Task: estimate the PET-OMAD-S (machine-learned potential) result for Zr3As4 (I-43d).
Answer: V/N 18.9 Å³/atom

Task: estimate the LDA (VWN) result for Ir3Rh (Pm-3m).
Answer: DOS within ~0.2 eV of EF 1.022 states/eV per atom and mean Fermi speed 6.139 10⁵ m/s

Task: estimate the r2SCAN meta-GGA result for trigonal InGa2N2As (P3m1) (under an applied pressure of 10 GPa).
Answer: lowest ω_opt(Γ) (< 0 if imaginary) 52.76 1/cm

Task: estimate the PBEsol+U result for trigonal lithium tin nitride (Li2SnN2) (P-3m1).
Answer: mean high-frequency relative permittivity 6.324, direction-averaged n(0) 2.515 and ne − no -0.314